Calculated properties

Cd3Mg5S5Se3 (Cm, monoclinic) by GGA-PBE → mean interatomic distance between magnesium and its 4 nearest neighbouring atoms 2.519 Å